First-principles data

compound & symmetry & system & method & remark & result & observed \\
\hline
BiSbS2I2 & Pmn21 & nanosheet, thickness 1 layer & PBE+D3 & - & ionisation energy 5.7 eV & - \\
InSe & R3m & sheet, 1 layer & PET-OMat-S+D3(BJ) (machine-learned potential) & - & cleavage energy 0.3 J m-2 & - \\
MoB2 & P63/mmc & (10-10) surface, 10.1 Å film & PBE & doubtful: it includes the strain energy of another functional's geometry & surface energy γ 2.8 J m-2 & - \\
Cd3SSe2 & I-4m2 & (100) surface, 8.6 Å film & revPBE & doubtful: it includes the strain energy of another functional's geometry & surface energy γ 0.3 J m-2 & - \\
HfZrNbTe6 & - & I substituting for Te (next to 1 Hf and 2 Zr) in a sheet, 1 in 18 & PBE & doubtful & workfunction 4.5 eV & - \\
SnPtSe4 & P21/m & nanosheet, thickness 1 layer & rev-vdW-DF2 & - & ionisation energy 5.8 eV & - \\
zinc-blende tantalum carbide & - & (110) facet, 6.8 Å thick & LDA & doubtful: it includes the strain energy of another functional's geometry & surface energy γ 2.5 J m-2 & TaC (phase not stated): mean surface energy = 1.29 J/m² (1373 K) \\
cubic boron arsenide & - & - & LDA & - & harmonic average of the effective mass of holes over crystal directions 0.239 m_0 & - \\